Simulation summary

| compound | space group | case | theory | remark | result |
|---|---|---|---|---|---|
| Ni3Pd5Cu4 | P4/mmm, #123 | - | GGA-PBEsol | - | calculated bandgap energy 0.0 eV |
| Mo2SbO6 | P42/mnm | - | r2SCAN+U | - | mass per unit volume 6.40 g/cm³ |
| Be2B6O11 | P-1 | - | GGA-PBEsol | - | shear modulus G 160 GPa; Young's modulus 397 GPa |
| MgScV2MoN5 | P63mc | (10-16) surface | GGA-PBEsol | - | surface energy σ 2.1 J/m^2 |
| CaCoCrWSe6 | P-1, #2 | - | r2SCAN meta-GGA | the magnetic order is undecided | magnetization M 0.1 μB/atom |
| Rb8Sr6Lu6SnTe7O42 | R-3, #148 | - | r2SCAN meta-GGA | - | mass per unit volume 6.77 g/cm³; energy relative to competing phases -15 meV per atom; energy of cohesion 4.96 eV atom⁻¹ |
| Ta10Pt18B9 | P-3m1, #164 | no spin | r2SCAN meta-GGA | - | mass per unit volume 18.17 g/cm³; energy of cohesion 7.02 eV atom⁻¹; density of states at the Fermi energy 0.447 per eV per atom |
| TiIr2O6 | Pbcn, #60 | - | r2SCAN meta-GGA | - | magnetization M 0.0 μB/atom |
| LiNiOF(010) surface | Pmc21, #26 | - | r2SCAN+U | - | surface energy σ 0.8 J/m^2 |
| calcite-type VBO3 | R-3c | - | r2SCAN+U | - | incompressibility 204 GPa |
| RuIrTaSe6 | Pnma | - | r2SCAN+rVV10 | - | formation energy per atom -0.6 eV atom⁻¹ |
| SnMoN2 | P2/m, #10 | - | r2SCAN+rVV10 | - | magnetization M 0.0 μB/atom |
| Ca2MgMn2O2N2 | I4/mmm | - | r2SCAN meta-GGA | - | calculated direct band gap 1.26 eV |
| LiNiO2 | I41/a, #88 | - | r2SCAN+U | - | magnetization M 0.0 μB/atom |
| CsAg(NO3)F | P-6m2, #187 | - | r2SCAN meta-GGA | - | calculated bandgap energy 2.3 eV |
| Fe2MnGe | P4/mmm, #123 | - | r2SCAN meta-GGA | - | average volume per atom 12 Å³ per atom |